Simulation summary

- bare Al(111), ordered monolayer of the alcohol C4H10O (R-OH → RO* + ½ H2, R = butyl), 4.84 molecules per nm², 1 per cell: BEEF-vdW on rev-vdW-DF2 geometries (remark: not checked against measurements) WF of the uncoated surface 4.32 eV